Calculated properties

[Mn(C5H7O2)(OH)(H2O)2] in aqueous solution, distorted trigonal bipyramidal, sextet, ligand bound by 2 carbonyl O; ligand, in any protonation state: acetylacetonate; B3LYP-D4/C-PCM with no outer waters; shortest bond length from Mn to the ligand's carbonyl O 2.098 Å; longest bond length from Mn to the ligand's carbonyl O 2.127 Å; bond distance between manganese and the hydroxyl oxygen 2.001 angstrom; shortest Mn–OH2 bond length 2.231 angstrom; longest Mn–O(aqua) distance 2.293 angstrom